| compound | system | method | remark | transition-state energy referenced to the vapor-phase reactant [eV] |
|---|---|---|---|---|
| reaction Ru(cymene)(tmm)* → Ru(tmm)* + cymene* on Ru(0001) precovered with 3.8 NH per nm² | 1.59 nm² cell, cymene: p-cymene, tmm: trimethylenemethane | optB88-vdW//rev-vdW-DF2 | the same calculation in rev-vdW-DF2 missed its lab check on clean surfaces' barriers; the path may rise further; any barrier to entering the layer is left out; only an estimate, as no saddle converged | 0.23 |
| conversion of one adsorbed H$_2$O$_2$ to 2 adsorbed OH species on the rhodium (111) surface precovered by PF$_3$ at an areal density of 3.0 per nm² | slab cell with a surface area of 1.01 nm² | rev-vdW-DF2 | this method missed its lab check on clean surfaces' barriers; any barrier to entering the layer is left out | -0.59 |